{"formula": "MnRu3 (10-13) surface", "sg": "P63/mmc", "xc": "r²SCAN", "work function Φ [eV]": 4.39}